{"compound": "ZnSiCS", "space_group": "R3m", "system": "sheet, 5 layers", "method": "PBE+D4", "density of states within about 0.2 eV of the Fermi level [states/eV per atom]": 0.221}
{"compound": "MoW(110) surface", "space_group": "Cmme", "system": "5.1 Å thick film", "method": "DFT (LDA)", "density of states within about 0.2 eV of the Fermi level [states/eV per atom]": 0.998}
{"compound": "ZrPtGe2", "space_group": "Pmn21", "method": "DFT-PBE", "density of states within about 0.2 eV of the Fermi level [states/eV per atom]": 0.411}
{"compound": "CuPt", "system": "slab cut parallel to the (11-20) plane, parent-cubic {110} orientation, thickness of about 10 Å, with replacement of the outermost copper by silver", "method": "DFT-PBEsol", "density of states within about 0.2 eV of the Fermi level [states/eV per atom]": 0.625}
{"compound": "TiKSe2", "space_group": "R3m", "method": "DFT-PBEsol", "density of states within about 0.2 eV of the Fermi level [states/eV per atom]": 0.504, "mean Fermi velocity [10⁵ m/s]": 2.211, "spin polarisation near the Fermi level [%]": 34.37, "largest spin moment on one atom [μB]": 0.648}
{"compound": "rocksalt LuS(001) surface", "system": "8.0 Å thick film", "method": "DFT-PBE", "density of states within about 0.2 eV of the Fermi level [states/eV per atom]": 0.299}
{"compound": "VNbO4", "space_group": "P-421m", "system": "(100) surface, 4.7 Å film", "method": "DFT-PBEsol", "density of states within about 0.2 eV of the Fermi level [states/eV per atom]": 0.470, "spin polarisation near the Fermi level [%]": 97.60, "largest spin moment on one atom [μB]": 1.286}
{"compound": "HgK2As(10-10) surface", "space_group": "P6_3/mmc", "system": "13.5 Å thick film", "method": "DFT-PBEsol", "remark": "doubtful", "density of states within about 0.2 eV of the Fermi level [states/eV per atom]": 0.221}
{"compound": "YTaC2", "space_group": "R-3m", "system": "(10-10) surface, 5.6 Å film", "method": "DFT-PBE", "density of states within about 0.2 eV of the Fermi level [states/eV per atom]": 0.580}
{"compound": "WGeSi(001) surface", "space_group": "Cmcm", "system": "9.2 Å thick film", "method": "DFT (LDA)", "density of states within about 0.2 eV of the Fermi level [states/eV per atom]": 0.604}
{"compound": "Si2CGe", "space_group": "R3m", "method": "DFT-PBEsol", "density of states within about 0.2 eV of the Fermi level [states/eV per atom]": 0.137}
{"compound": "SnSi5C2", "space_group": "Cm", "system": "(010) surface, 8.9 Å film", "method": "DFT-r2SCAN", "density of states within about 0.2 eV of the Fermi level [states/eV per atom]": 0.191}